{"compound": "AlGe₃O₈", "space_group": "Cmmm", "method": "r2SCAN+rVV10", "ρ_calc [g/cm³]": 5.58, "ΔE vs. competing phases [meV per atom]": 78, "cohesive energy of the solid [eV per atom]": 5.26, "D(E_F) [per eV per atom]": 0.31}
{"compound": "Ba₂Ca₂Zn₃As₃F₅", "space_group": "P4/nmm", "method": "r2SCAN meta-GGA", "ρ_calc [g/cm³]": 5.15, "ΔE vs. competing phases [meV per atom]": 36, "cohesive energy of the solid [eV per atom]": 4.22}
{"compound": "scandium tantalum boride Sc₅Ta₂B₁₂", "space_group": "R3̄m", "method": "r2SCAN meta-GGA", "ρ_calc [g/cm³]": 6.02, "ΔE vs. competing phases [meV per atom]": 38, "cohesive energy of the solid [eV per atom]": 6.68, "D(E_F) [per eV per atom]": 0.27}
{"compound": "indium sulfide In₃S₄", "space_group": "R3̄m", "method": "r2SCAN meta-GGA", "ρ_calc [g/cm³]": 4.88, "ΔE vs. competing phases [meV per atom]": 57, "cohesive energy of the solid [eV per atom]": 3.41, "D(E_F) [per eV per atom]": 0.14}
{"compound": "barium tin oxide Ba₃SnO", "space_group": "P6₃/mmc", "method": "r2SCAN meta-GGA", "ρ_calc [g/cm³]": 5.52, "ΔE vs. competing phases [meV per atom]": 14, "cohesive energy of the solid [eV per atom]": 4.05}
{"compound": "pyrite-type osmium ditelluride", "method": "r2SCAN meta-GGA", "ρ_calc [g/cm³]": 11.07, "ΔE vs. competing phases [meV per atom]": 15, "cohesive energy of the solid [eV per atom]": 4.35}
{"compound": "LiBaAgSiTe₄", "space_group": "I4̄", "method": "r2SCAN meta-GGA", "ρ_calc [g/cm³]": 5.11, "ΔE vs. competing phases [meV per atom]": 4, "cohesive energy of the solid [eV per atom]": 3.38}
{"compound": "potassium metagallate", "space_group": "Ima2", "method": "r2SCAN+rVV10", "ρ_calc [g/cm³]": 3.85, "cohesive energy of the solid [eV per atom]": 4.45, "observed": "KGaO2 (Pbca): density = 3.78 g/cm³"}
{"compound": "CoAu2AlO4", "space_group": "P2/m", "method": "r2SCAN meta-GGA", "ρ_calc [g/cm³]": 10.23, "ΔE vs. competing phases [meV per atom]": 5, "cohesive energy of the solid [eV per atom]": 4.80}
{"compound": "hafnium oxide Hf₃O", "space_group": "R3̄c", "method": "r2SCAN meta-GGA", "ρ_calc [g/cm³]": 13.43, "ΔE vs. competing phases [meV per atom]": 0, "D(E_F) [per eV per atom]": 0.25}
{"compound": "lutetium scandium aluminum oxide LuScAl₂O₆", "space_group": "Ibca", "method": "r2SCAN meta-GGA", "ρ_calc [g/cm³]": 5.70, "ΔE vs. competing phases [meV per atom]": 36, "cohesive energy of the solid [eV per atom]": 6.83}
{"compound": "sodium copper oxide Na₂CuO₂", "space_group": "Immm", "method": "r2SCAN+U", "ρ_calc [g/cm³]": 3.62, "ΔE vs. competing phases [meV per atom]": 16}
{"compound": "NaSbSe₂", "space_group": "R3̄m", "method": "r2SCAN meta-GGA", "ρ_calc [g/cm³]": 4.86, "ΔE vs. competing phases [meV per atom]": 33, "cohesive energy of the solid [eV per atom]": 2.89, "observed": "NaSbSe2 (β, NaCl type, high-temperature modification, Fm-3m): density = 4.68 g/cm³ (directly measured, not X-ray density)"}
{"compound": "In₃Se₂S₂", "space_group": "R3̄m", "method": "r2SCAN+rVV10", "ρ_calc [g/cm³]": 5.67, "ΔE vs. competing phases [meV per atom]": 44, "cohesive energy of the solid [eV per atom]": 3.46, "D(E_F) [per eV per atom]": 0.14}
{"compound": "NbSI₃", "space_group": "C2", "method": "r2SCAN+D4", "ρ_calc [g/cm³]": 4.58}
{"compound": "AlSiSe", "space_group": "R3̄m", "method": "r2SCAN+D4", "ρ_calc [g/cm³]": 3.16, "ΔE vs. competing phases [meV per atom]": -21}
{"compound": "LaO(O₂)", "space_group": "Pmmn", "method": "r2SCAN+rVV10", "ρ_calc [g/cm³]": 5.75, "ΔE vs. competing phases [meV per atom]": 75, "cohesive energy of the solid [eV per atom]": 5.53}
{"compound": "tetragonal SiS2", "space_group": "I-42d", "method": "r2SCAN+rVV10", "ρ_calc [g/cm³]": 2.35, "ΔE vs. competing phases [meV per atom]": 7, "cohesive energy of the solid [eV per atom]": 4.40, "observed": "SiS2 (Ibam): cohesive energy = 4.21 eV per atom (heats of formation); SiS2 (orthorhombic, Ibam): density = 2.02 g/cm³"}
{"compound": "Na3Bi", "space_group": "Fm-3m", "method": "r2SCAN+rVV10", "ρ_calc [g/cm³]": 4.30, "ΔE vs. competing phases [meV per atom]": 9, "cohesive energy of the solid [eV per atom]": 1.98, "observed": "Na3Bi (hexagonal, P63/mmc): density = 3.7 g/cm³ (calculated density)"}
{"compound": "Mo₂NH", "space_group": "I4₁/amd", "method": "r2SCAN meta-GGA", "ρ_calc [g/cm³]": 9.14, "cohesive energy of the solid [eV per atom]": 4.79, "D(E_F) [per eV per atom]": 0.469}
{"compound": "Fe-Ni-Pt compound FeNiPt", "space_group": "Imm2", "method": "r2SCAN meta-GGA", "ρ_calc [g/cm³]": 13.39, "ΔE vs. competing phases [meV per atom]": 46, "cohesive energy of the solid [eV per atom]": 5.23, "D(E_F) [per eV per atom]": 0.53}
{"compound": "zinc tantalum selenide Zn₃Ta₂Se₃", "space_group": "Pmc2₁", "method": "r2SCAN meta-GGA", "ρ_calc [g/cm³]": 7.73, "ΔE vs. competing phases [meV per atom]": 155, "cohesive energy of the solid [eV per atom]": 3.97, "D(E_F) [per eV per atom]": 0.27}
{"compound": "CaGd₂BeAl₂Si₂O₁₂", "space_group": "I4₁/acd", "method": "r2SCAN meta-GGA", "ρ_calc [g/cm³]": 5.26, "ΔE vs. competing phases [meV per atom]": 101, "cohesive energy of the solid [eV per atom]": 6.52}
{"compound": "Fe₅O₄S", "space_group": "P6₃/mmc", "method": "r2SCAN meta-GGA", "ρ_calc [g/cm³]": 5.84, "ΔE vs. competing phases [meV per atom]": 249, "cohesive energy of the solid [eV per atom]": 4.77}